MoCl(OH) → Mo(OH) + Cl (gas phase) by CCSD(T)//ωB97X-D3(BJ) (remark: not checked against measurements) -> bond cleavage energy at 0 K 4.23 eV
reaction Ir(EtCp)(cod)* → Ir(EtCp)* + cod* on Ir(111) precovered with 7.4 O per nm², 1.61 nm² cell, cod: 1,5-cyclooctadiene by optB88-vdW//rev-vdW-DF2 (remark: the same calculation in rev-vdW-DF2 missed its lab check on clean surfaces' barriers; DFT didn't follow the whole path) -> E_TS relative to the gas-phase reactant 0.16 eV
an adlayer of CH3C on Ni-terminated δ-Ni2Si(100) (axes b < a < c), 1.05 nm² cell by r2SCAN+rVV10//rev-vdW-DF2 (remark: not checked against measurements; the surface itself rearranges; lies above a mixture of thinner and denser layers in rev-vdW-DF2) -> average formation energy per adsorbed species at 5.7 per square nanometre, relative to CH4 and H2 in the gas phase 2.52 eV
neutral Co atom interacting with a neutral Ta atom in vacuum, lowest electronic state found, interaction energy divided by the bare nuclear Coulomb repulsion by scalar-relativistic r2SCAN (remark: not checked against measurements) -> screening function χ at an internuclear separation of 0.3 Å 0.114, screening function χ at an internuclear separation of 0.35 Å 0.0876, screening function χ at an internuclear separation of 0.4 Å 0.0674, screening function χ at an internuclear separation of 0.45 Å 0.0527, screening function χ at an internuclear separation of 0.5 Å 0.0418, screening function χ at an internuclear separation of 0.6 Å 0.0268
CH4O3S(aq) ⇌ H⁺(aq) + CH3O3S⁻(aq), ligand, in any protonation state: methanesulfonate by PBE0-D3(BJ)/SMD//B3LYP-D4 with no outer waters and a literature proton hydration energy (remark: the same calculation in ωB97M-V/SMD missed its lab check; the method's mean absolute error on like measurements is 3.8 log units) -> pK_a at 25 °C -3.8
gas-phase dissociative ionization e⁻ + BMe2Et → BMe2 + C2H5⁺ + 2 e⁻ by B2GP-PLYP-D3(BJ)//ωB97X-D3(BJ) (remark: not checked against measurements) -> thermodynamic threshold (T = 0 K) 12.24 eV
3-hexyne adsorbed on amorphous Si2N2O with 1.7 NH2, 3.4 OH and 3.4 NH per nm², 0.85 intact molecules per nm² by ωB97M-V//r2SCAN+rVV10 (remark: not checked against measurements; one small patch, and a learned potential made the glass; the surface is metastable, as it has a lower form) -> E_ads (negative for stable adsorption) -0.77 eV
W(110) surface reaction step Al(CH3)2(s) + WO2Cl2(s) → Al(CH3)2Cl(s) + WO2Cl(s), with (s) denoting an adsorbed surface species by harmonic transition-state theory on optB88-vdW//rev-vdW-DF2 (remark: the same calculation in rev-vdW-DF2 missed its lab check on barriers; a pose with a barely broken bond is lower; only an estimate, as no saddle converged) -> log10 k_fwd (s⁻¹ per site, unit coverages) at 200 °C 11.4, log10 k_fwd (s⁻¹ per site, unit coverages) at 300 °C 11.5, log10 k_fwd (s⁻¹ per site, unit coverages) at 400 °C 11.6
amorphous In-Ga-Zn oxide (In:Ga:Zn = 1:1:2), O atom (bonded to 1 In and 2 Zn; 3.61 Å from the defect) at interstitial H (charge +1; as a hydroxyl; nearest metals In at 2.5 Å, In at 2.6 Å, Zn at 2.7 Å, In at 2.8 Å and Zn at 2.8 Å) by HSE06 on r2SCAN geometries (remark: such values missed their lab check; a learned potential made the glass) -> ¹⁷O quadrupolar coupling constant C_Q -2.65 MHz
CF3Br → CF2Br + F (gas phase) by CCSD(T)//ωB97X-D3(BJ) (remark: not checked against measurements) -> bond cleavage energy at 0 K 5.20 eV
orthorhombic HfNiP (Pnma), structure optimized with r2SCAN, axes chosen so that c > a > b by r2SCAN+SOC + Boltzmann transport with a constant relaxation time (remark: the same calculation in r2SCAN missed its lab check on Hall coefficients for a constant mean free path; a component's sign depends on the scattering that is assumed) -> ordinary Hall coefficient R_0 at 295 K in a weak field parallel to a (negative for electron-like carriers) 2.62 ×10⁻¹⁰ m³/C, ordinary R_H at 295 K (H ∥ b, low-field limit, negative if electron-like) -0.452 ×10⁻¹⁰ m³/C, ordinary weak-field Hall coefficient at 295 K with the field along the c axis (negative for electron-like carriers) 5.32 ×10⁻¹⁰ m³/C, directionally averaged low-field Hall coefficient R_0 at T = 295 K 2.50 ×10⁻¹⁰ m³/C
second intermediate in the aqueous cleavage of the Ge-Ge bond of Ge(GeH3)(SiH3)(OH)-GeH3 (a cluster model of SiGe) by HF2⁻, 3 further explicit waters, etchant at 1 mol/L, direct path with no adduct; at this point: with the bond broken and a new group on the center by ωB97M-V/SMD//B3LYP-D4 -> IAO charge on the central Ge atom 0.96 e, IAO-derived partial atomic charge on the Ge being displaced -0.40 e
anatase TiO2 supercell of 12 formula units with 2 Ti replaced by Er and 1 O vacancy, most stable configuration found, fully relaxed cell, P1 symmetry, ideal anatase axes with a ≤ b by r2SCAN+rVV10 (remark: not checked against measurements) -> cell parameter a 3.787 angstrom, b 3.858 angstrom, c lattice parameter 9.996 angstrom, V_cell/Z 36.51 Å3, greatest deviation of any interaxial angle from 90° 0.3 degrees
Cl-exchanged Si(100)-(2×1):H (one H per dimer atom) with 1.7 H per nm² converted to Cl, 1.18 nm^2 surface supercell by r2SCAN+rVV10 (remark: this method missed its lab check on level shifts) -> highest occupied energy level of the slab with respect to vacuum -5.59 eV, vacuum-aligned CBM energy of the slab -4.18 eV
amorphous oxide with a metal composition of In:Ga:Zn = 3:1:2, Zn atom (bonded to 4 O at 1.90 to 2.07 Å), quenched structure 7, no defects by LAK on r2SCAN geometries (remark: such values missed their lab check; a learned potential made the glass) -> ⁶⁷Zn C_Q 9.9 MHz
Mo(110) with 8.0 F per nm² on its terrace, etch step *MoOF2 + *F → MoOF3(g) (the Mo is an adatom, and takes F from the terrace), 1.12 nm² cell by rev-vdW-DF2//r2SCAN+rVV10 (remark: not checked against measurements; the open-shell product is less sure) -> energy of reaction with the products at infinite separation 3.57 eV
inward diffusion of P at the Al-terminated γ-TiAl(110) surface, indices of the four-atom cell, 1.5 P atoms/nm², from its most stable site on the surface to that up to 2.15 Å deep by BEEF-vdW on rescaled rev-vdW-DF2 geometries (remark: not checked against measurements; the saddle leads to a state with a displaced host atom) -> overall classical barrier height (ZPE excluded) 2.12 eV
H-terminated Si0.5Ge0.5(100)-(2×1) with one H per dimer atom, etch step (*Ge)(*Si)Si(OH)2 + H2O(g) → (*Ge)Si(OH)3 + *SiH (H2O breaking the Si-Si back bond; once the site has reacted with 1 H2O), at the Si that starts bonded to O at 1.64, O at 1.65, Si at 2.36 and Ge at 2.41 Å, whose 2.36 Å bond breaks, 1.22 nm² cell by r2SCAN+rVV10 (remark: its k-points omit Γ, so the gap may be too wide; one random arrangement of the alloy) -> pre-reaction highest occupied energy level of the slab with respect to vacuum -4.97 eV, slab conduction band minimum (CBM) including surface states, relative to vacuum, before reaction -3.26 eV
HfF4 in the amorphous phase, reaction Hf* + 4 F* + HNMe2(g) → Hf vacancy + HfF3(NMe2)(g) + HF(g) at a top Hf atom (originally bonded to 6 F), 1.39 nm^2 surface supercell by HSE06-D3(BJ)//r2SCAN+rVV10 (remark: r2SCAN+rVV10 missed its lab check on which materials etch; one site of one small amorphous model) -> overall ΔE per removed atom 3.76 eV
polar orthorhombic (Pca21) Hf0.5Zr0.5O2 with La on 3.12% of the cation sites, Sc on 3.12% of the cation sites and compensating vacancies on 1.56% of the O sites, stress-free, one quasi-random Hf15Zr15LaScO63 cell by r2SCAN meta-GGA (remark: not checked against measurements) -> B_H 203 GPa, VRH shear modulus 104 GPa
aqueous cleavage of the Si-Si bond of Si(AsH2)(SiH3)(OH)-SiH3 (a cluster model of silicon with arsenic) by HF2⁻, 3 additional explicit water molecules, 1 M etchant, associative mechanism by B3LYP-D4/C-PCM (remark: this method missed its lab check) -> free-energy increase ΔG at 25 °C between the two states identified by ωB97M-V as setting the barrier 96.5 kJ/mol
β-Ga2O3, substitutional Mn on the Ga site, charge +1, spin 3/2, on the Ga site with 6 O at a mean 2.00 Å, about Cs symmetry, nucleus: O with 2 Ga at 1.87 Å and 1 Mn at 1.89 Å, 1.89 Å from the atom with the most spin by r2SCAN on HSE06 geometries (remark: in a test radical the isotropic part was over 25% off the all-electron value) -> ¹⁷O A_iso -1.45 MHz, A_dip(¹⁷O) (A∥ = A_iso + 2A_dip) 2.47 MHz
the reaction Ti(NH)Cl3* → Ti(NH)Cl2* + Cl* on N/Ti-terminated TiN(100) by optB88-vdW//rev-vdW-DF2 (remark: the same calculation in rev-vdW-DF2 missed its lab check) -> activation energy from the adsorbed reactant 0.84 eV
ZnO, complex formed by substitutional N on the O site and substitutional Si on the Zn site, charge +1, atom: Si with 1 N at 1.69 Å and 3 O at 1.69 Å, part of the defect by r2SCAN meta-GGA -> net Bader charge on Si in the ground state 3.14 e
MgO (Fm-3m), interstitial Fe, charge +2, 4 unpaired electrons, no free-carrier scattering, 1e20 defects/cm³ by HSE06 (partly with r2SCAN force constants) + T-matrix and Boltzmann transport (remark: the same calculation in r2SCAN missed its lab check on dopants that give free carriers; the defect's scattering is probably a little low; leaves out scattering by the defect's spin or reorientation) -> average phonon-defect relaxation rate 1/τ at 2 THz, force-constant change only 300 ns⁻¹, average phonon-defect relaxation rate 1/τ at 3 THz, force-constant change only 400 ns⁻¹, average phonon-defect relaxation rate 1/τ at 4 THz, force-constant change only 260 ns⁻¹, average phonon-defect relaxation rate 1/τ at 6 THz, force-constant change only 270 ns⁻¹, average phonon-defect relaxation rate 1/τ at 8 THz, force-constant change only 240 ns⁻¹, average phonon-defect relaxation rate 1/τ at 12 THz, force-constant change only 300 ns⁻¹
neutral Ni atom interacting with a neutral Se atom in vacuum, ΔE = E_pair − ΣE_atom, lowest electronic state identified by scalar-relativistic LDA (remark: not checked against measurements) -> energy relative to the separated atoms at R = 1.2 Å 31.98 eV, energy relative to the separated atoms at R = 1.3 Å 17.57 eV, energy relative to the separated atoms at R = 1.4 Å 8.530 eV, energy relative to the separated atoms at R = 1.5 Å 2.842 eV, energy relative to the separated atoms at R = 1.6 Å -0.697 eV, energy relative to the separated atoms at R = 1.8 Å -4.046 eV
fluorinated (0001)-oriented alpha-phase Al2O3, fluorine areal density 15.3×10¹⁴ cm⁻², ligand transfer F* + AlCl(CH3)2 → CH3* + AlFCl(CH3), which hands CH3 to a top Al atom (originally bonded to 3 O and 3 F), 1.37 nm^2 surface supercell by rev-vdW-DF2//r2SCAN+rVV10 (remark: not checked against measurements; a surface atom is also pulled from its site; the product has a lower form) -> ΔE_rxn (separated reactants → separated products) 1.93 eV, desorption energy (E_des) of the gas-phase product 1.50 eV
amorphous Ga-Zn oxide (Ga:Zn = 5:1), Zn atom (bonded to 5 O; to 4 O without the defect; 3.48 Å from the defect) at interstitial H (charge -1; as a hydroxyl; nearest metals Ga at 2.5 Å, Ga at 2.6 Å, Ga at 2.6 Å, Ga at 2.7 Å and Ga at 2.8 Å) by r2SCAN meta-GGA (remark: not checked against measurements; a learned potential made the glass; metals trap two of the electrons, and in HSE06 such forms are almost never as stable as charge +1; without the cell's charged background, about 0.2 eV higher per unit of positive charge; with the core hole its sign may differ) -> initial-state Zn 1s core-level binding energy shift relative to the Zn average in the defect-free film 0.21 eV, initial-state ΔBE(Zn 1s) vs. the same atom without the defect 0.05 eV
cyclo[C(C(CH2)(CH3))CHCHC(CH3)CHCH]_ad → cyclo[C(C(CH)(CH3))CHCHC(CH3)CHCH]_ad + H_ad on the (10-11) surface of Ru by harmonic transition-state theory on RPBE//rev-vdW-DF2 -> log10 of the forward rate constant in s⁻¹ at 200 °C 9.7, log10 of the forward rate constant in s⁻¹ at 300 °C 10.4, log10 of the forward rate constant in s⁻¹ at 400 °C 10.8, log10(k_rev/s⁻¹) at 300 °C, per site at unit coverages 7.4, log10 of the reactive sticking probability at 300 °C 0.0
wurtzite AlN doped with 16.7% Y on the cation sites, (0001) thin film under +3% biaxial strain, one quasirandom Al40Y8N48 supercell by r2SCAN+rVV10 (remark: the same calculation in HSE06 missed its lab check) -> calculated E_gap (counting any defect levels) 3.56 eV
a-InGaO (In:Ga = 2:1), Ga atom (bonded to 4 O; 3.96 Å from the defect) at an O vacancy holding one H (charge +1; as H on metal; the missing O was bonded to 3 In and 1 Ga; nearest metals In at 2.1 Å, Ga at 2.1 Å, In at 2.4 Å, In at 2.6 Å and In at 3.3 Å) by HSE06 on r2SCAN geometries (remark: such values missed their lab check; a learned potential made the glass; the sign means little, as η is near 1) -> quadrupole interaction constant C_Q of the ⁷¹Ga nucleus -12.0 MHz
gaseous CHF2Br⁺, doublet, cation of: bromodifluoromethane by ωB97X-D3(BJ) -> ∠F–C–H 118 degrees